* SnSc3Zr3Mg in Pm, No. 6: AM05 mean density of states in a window of roughly ±0.4 eV centred on EF 1.274 states/eV per atom